First-principles data

glassy InGaZnO4, In atom (bonded to 4 O and 1 H; to 5 O without the defect; 2.41 Å from the defect) at an O vacancy holding one H (charge +1; as H on metal; the missing O was bonded to 1 In, 1 Ga and 1 Zn; nearest metals Ga at 1.8 Å, Zn at 2.1 Å, In at 2.4 Å, Zn at 3.0 Å and Ga at 3.5 Å) by LAK on r²SCAN geometries (remark: such values missed their lab check, which had only other elements; a learned potential made the glass; includes a lasting rearrangement of the glass) -> C_Q (e²qQ/h) of ¹¹⁵In -339 MHz